Q: What does DFT-r2SCAN give for monoclinic Ca$_{7}$N$_{9}$Si$_{2}$Ta (P2$_{1}$/m)?
A: The minimum silicon–nitrogen bond distance d$_{min}$ is 1.72 angstrom, the minimum tantalum–nitrogen bond distance d$_{min}$ is 1.89 angstrom and the minimum calcium–nitrogen bond distance d$_{min}$ is 2.34 angstrom.

Q: What does DFT-r2SCAN give for tetragonal Cu$_{4}$S$_{4}$Sc (I$\bar{4}$2m)?
A: The absolute value of eQV_zz/h at the sulfur nucleus is 4.21 MHz and the highest S NQR frequency is 2.11 MHz.

Q: What does r2SCAN+rVV10 give for triclinic C$_{14}$H$_{9}$MnO$_{7}$ (P$\bar{1}$)?
A: The 3d-projected electron count per Mn site in the occupied bands is 5.9, the centroid of the occupied Mn 3d PDOS (E$_{VBM}$ = 0) is -1.43 eV, the 1s-projected electron count per H site in the occupied bands is 0.7, the centroid of the occupied H 1s PDOS (E$_{VBM}$ = 0) is -5.09 eV, the 2p-projected electron count per C site in the occupied bands is 2.5 and the centroid of the occupied C 2p PDOS (E$_{VBM}$ = 0) is -4.91 eV.

Task: estimate the DFT-r2SCAN result for rhombohedral AgF$_{12}$In$_{3}$K$_{2}$ (R$\bar{3}$m).
Answer: effective mass of conduction electrons within the a–b plane 0.59 m_e and electron effective mass along [001] 0.63 m_e